Calculated properties

DFT (PBEsol) run on marcasite-type CrSb2(001) surface, d_slab = 7.9 Å finished: magnetic moment = 1.1 μB/atom
DFT (PBEsol) run on BaRu2P2 (barium ruthenium phosphide) (space group I4/mmm), neutral P vacancy, 25-atom supercell finished: mean outward shift of the defect site's first shell of neighbours = 0.007 Å, largest shift of a host atom = 0.040 Å